Simulation summary

## Cr2SrKRbO8 [R3m, No. 160]
LDA+U results
remark: doubtful: it includes the strain energy of another functional's geometry
energy of mixing from K2SrCr2O8 and Rb2SrCr2O8 in the R-3m structure: 3.494 meV/atom